DFT results

[transition-state theory on HSE06-D3(BJ)//r2SCAN+rVV10] non-crystalline SiO2 with 4.1 surface OH groups per square nanometer, reaction O-H* + Mo(NtBu)2(NMe2)2 → O-Mo(NtBu)2(NMe2)* + HNMe2 (Mo(NtBu)2(NMe2)2 = bis(tert-butylimido)bis(dimethylamido)molybdenum) at a full inhibitor layer of trimethoxy(propyl)silane (bound by Si(nPr)(OMe)3 + H* → SiC5H13O2* + CH4O; 2.8 per nm²), 1.45 nm² supercell, gas pressure 10 Pa (remark: not checked against measurements; from a constrained structure, not a true saddle; one patch of a glass that a learned potential made; the final products' energy is unknown; the slab has a lower form; with estimated vibrations): lg(r_net / s⁻¹) per site, competing pathways excluded, T = 150 °C = -64.2, lg(r_net / s⁻¹) per site, competing pathways excluded, T = 250 °C = -53.4, lg(r_net / s⁻¹) per site, competing pathways excluded, T = 350 °C = -46.1
[B2GP-PLYP-D3(BJ)//ωB97X-D3(BJ)] gas-phase dissociative ionization e⁻ + HfCl3(dmp) → HfCl3⁺ + dmp + 2 e⁻, dmp: 3-dimethylaminopropyl (remark: not checked against measurements): thermochemical threshold at 0 K = 12.04 eV
[r2SCAN-D4//rev-vdW-DF2] solid Ba(C9H23N3)(C2H12B2N)2 (C9H23N3 has SMILES CN(C)CCN(C)CCN(C)C, C2H12B2N has SMILES [BH3-][N+]([BH3-])(C)C), molecular crystal, sp. gr. P21/c, Z(primitive) = 4 (remark: the same calculation in rev-vdW-DF2 missed its lab check on differences between like compounds): static sublimation energy without vibrational contributions = 135.2 kJ/mol, latent heat of sublimation at 298 K, estimated by subtracting 2RT from the static energy = 130.2 kJ/mol, D4 London dispersion contribution to the sublimation energy (no vibrations) = 78.6 kJ/mol
[transition-state theory with Eckart tunneling on ωB97M-V//ωB97X-D3(BJ)] gas-phase formation of Ga(HCOO)F2 and HF from GaF3 and HCOOH by protonolysis (remark: this method missed its lab check on rates; in ωB97M-V at 300 °C it's limited by collisions, so only an upper bound; overstated, as the saddle lies below the reactants): high-pressure-limit log₁₀(reaction efficiency per collision) at 100 °C = 0.0, high-pressure-limit log₁₀(reaction efficiency per collision) at 200 °C = 0.0, high-pressure-limit log₁₀(reaction efficiency per collision) at 300 °C = -0.1, high-pressure-limit log₁₀(reaction efficiency per collision) at 400 °C = -0.3
[RPBE + transition-state theory with r2SCAN vibrations] Hf2Si in I4/mcm, Hf-Si divacancy (remark: the same calculation in r2SCAN missed its lab check on diffusion in compounds; a lower path may exist): base-10 logarithm of the point-defect diffusivity (cm²/s) at 300 °C for migration within the basal plane = -16.2
[B2GP-PLYP-D3(BJ)//ωB97X-D3(BJ)] the gas-phase dissociative ionization e⁻ + SiMeEt → SiMe⁺ + C2H5 + 2 e⁻ (remark: not checked against measurements): thermochemical threshold at 0 K = 9.86 eV
[TASK] W_In near the a-Al2O3/a-In3GaZn2O8 interface, d_int = 2.5 Å (in a-In3GaZn2O8, from interface #1) (remark: one site in one model; shallow levels aren't counted): equilibrium trap charge state with EF at Ev of a-In3GaZn2O8 = 3 e, stable charge q with the Fermi energy at the amorphous In3GaZn2O8 conduction-band edge = 2 e
[r2SCAN+rVV10] t-HfO2 (101) slab in vacuum (P42/nmc, 6 cation layers), hkl for a 3.6 × 3.6 × 5.2 Å cell, adsorbate-free, 2 Hf → Dy substitution + 1 O vacancy per 45 Å² cell, Dy in cation layer 2 (surface = 1) (remark: not checked against measurements; the doped film is only metastable): average effective coordination number of Dy = 7.6, average Dy–ligand distance in the first coordination shell = 2.317 Å, average Bader charge of Dy = 2.13 e, min. Dy–Dy pair distance = 3.59 Å, closest Dy-to-O-vacancy distance = 4.02 Å, avg. bond-vector change (far from dopants) = 0.03 Å
[optB88-vdW//r2SCAN+rVV10] H/O/TiN(111) with a full O layer on the next-layer N sites and an H:O ratio of 1:3, H sitting on O, reaction C5H13O2Si* + H* → C3H8 + C2H6O2Si* at a full inhibitor layer of trimethoxy(propyl)silane (bound by Si(nPr)(OMe)3 + H* → SiC5H13O2* + CH4O; 1.8 per nm²), surface cell area 1.62 nm² (remark: r2SCAN+rVV10 missed its lab check on layers' densities and losses; a higher saddle may lie on the way): activation barrier = 1.89 eV
[PBEsol Born charges] otherwise hydrogen-terminated 4H-SiC(11-20) surface, cell's unreacted C-H bonds (7, held in place) around the step SiH4(g) → SiH3* + H* (at two bonded surface atoms (bare Si and bare C)), 1.1 nm² surface cell (remark: not checked against measurements; the product may have lower forms; rough, from few k-points): total stretching-mode intensity IIR after the reaction step (surface-normal field) = 1 km/mol
[PBEsol (partly with r2SCAN force constants) + T-matrix] Si-I, As interstitial defect (As_{i}), charge state +1 (remark: not checked against measurements; from a small supercell, whose images affect the defect strongly): phonon frequency at the scattering resonance = 2.4 THz
[ωB97M-V//ωB97X-D3(BJ)] the gas-phase dissociative ionization e⁻ + PCl2(OiPr) → PCl2⁺ + OiPr + 2 e⁻ (remark: not checked against measurements): thermochemical threshold at 0 K = 12.36 eV
[HSE06 hybrid DFT] interstitial C near the interface of SiO2 on 4H-SiC(11-20), 0.8 Å into the amorphous SiO2 from interface 1, bonded to 1 C + 1 O at charge +2, bonded to 1 C + 1 O + 1 Si at charge 0 (remark: one site in one model): M_tot (spin) for charge state +2 = 0.00 μB, nearest-neighbour distance of the C atom (C–O), q = +2 = 1.131 Å, IAO partial charge on C (charge state +2) = 0.56 e
[DFT (PBEsol)] wurtzite AlN doped with 16.7% La on the cation sites, no applied stress, one SQS realization with cell contents Al40La8N48 (remark: the same calculation in r2SCAN+rVV10 missed its lab check): high-frequency dielectric constant perpendicular to the c axis = 5.64, ε∞ (E ∥ c) = 5.77
[RPBE//rev-vdW-DF2] the reaction cyclo[CH(O)CH2CH2CHCHCH]* → chd* + O* on Rh(111), chd: 1,3-cyclohexadiene (remark: not checked against measurements): energy change of the surface reaction, each species adsorbed on its own = -0.40 eV
[r2SCAN+rVV10] slab model of the orthorhombic Pca21 HfO2 (010) surface (free-standing, 5 cation layers), bulk polarization along c, pristine surfaces (remark: not checked against measurements; it may have no barrier to the lower form; only metastable): average bond length in cation layer 1 from the surface with the higher vacuum level = 2.075 Å, average bond length in cation layer 2 from the surface with the higher vacuum level = 2.128 Å, average bond length in cation layer 3 from the surface with the higher vacuum level = 2.116 Å, average bond length in cation layer 4 from the surface with the higher vacuum level = 2.125 Å, average bond length in cation layer 5 from the surface with the higher vacuum level = 2.063 Å
[HSE06 on r2SCAN geometries] amorphous In-Ga-Zn oxide (In:Ga:Zn = 2:1:3), O atom (bonded to 1 In, 2 Ga and 1 Zn at 1.83 to 2.30 Å), defect-free, quenched sample 1 (remark: such values missed their lab check; a learned potential made the glass): C_Q (e²qQ/h) of ¹⁷O = 3.66 MHz
[transition-state theory on rev-vdW-DF2//r2SCAN+rVV10] non-crystalline InGaZnO4 with 6.9 surface OH groups per square nanometer, reaction Ru(tmm)(CO)3 → Ru(tmm)(CO)2* + CO (Ru(tmm)(CO)3 = tricarbonyl(trimethylenemethane)ruthenium) at a full inhibitor layer of butanethiol (bound by BuSH + OH* → C4H9S* + H2O; 5.2 per nm²), 1.16 nm² supercell, gas pressure 10 Pa (remark: not checked against measurements; from a constrained structure, not a true saddle; one patch of a glass that a learned potential made; the final products' energy is unknown; the slab has a lower form; with estimated vibrations): lg(r_net / s⁻¹) per site, competing pathways excluded, T = 150 °C = -68.6, lg(r_net / s⁻¹) per site, competing pathways excluded, T = 250 °C = -55.6, lg(r_net / s⁻¹) per site, competing pathways excluded, T = 350 °C = -46.7
[PBEsol at r2SCAN's lattice] monoclinic HfO4Zr in Pc, no. 7, Si–C defect pair (Si_{Hf}–C_{O}), polar orthorhombic phase, Hf and Zr in alternate (001) planes, charge +4, at a 4-fold site of O, C1 symmetry, local vibrational mode: the highest of 5, an asymmetric O-C-Si stretch (remark: its lab check passed, but had no case like this): harmonic vibrational wavenumber = 1409 cm⁻¹
[HSE06 on r2SCAN geometries] amorphous In-Ga-Zn oxide (In:Ga:Zn = 10:1:1), O atom (bonded to 3 In; 3.26 Å from the defect) at interstitial H (charge +1; as a hydroxyl; nearest metals Ga at 2.4 Å, In at 2.6 Å, In at 2.9 Å, In at 3.1 Å and In at 3.3 Å) (remark: such values missed their lab check; a learned potential made the glass; includes a lasting rearrangement of the glass): C_Q (e²qQ/h) of ¹⁷O = 4.60 MHz
[r2SCAN+rVV10] HCl adsorbed on bare monoclinic ZrO2(-111), coverage 0.75 per nm², reacted: split into Cl (on Zr) and H (on O), 1 Cl-H bond opened: Σq_Bader over the original adsorbate atoms = -0.14 e, vacuum level shift upon adsorption = 0.10 eV
[r2SCAN-D4 on a saddle from the learned potential OrbMol-v2] gas-phase oxidative addition IrCp(CO) + Si2H6 → Ir(SiH3)2Cp(CO) (remark: not checked against measurements; DFT didn't confirm this saddle; strong spin-orbit coupling is left out): transition-state electronic energy relative to the separated reactants (triplet path) = -26.5 kJ/mol
[r2SCAN meta-GGA] Mn at the Σ5 (210)[001] symmetric tilt grain boundary in fcc Ir, substituting on the most open Ir site, one solute atom per 0.83 nm² (remark: this method missed its lab check): E_seg relative to a substitutional site in bulk Ir (negative if bound) = -0.11 eV
[rev-vdW-DF2] CH3C(CH)N* on the Si-terminated hexagonal MoSi2(10-11) surface: q_Bader(ads) = -1.86 e, change in work function due to adsorption of one adsorbate per 1.07 nm² = -0.51 eV, largest harmonic frequency of the adsorbed species = 3045 cm⁻¹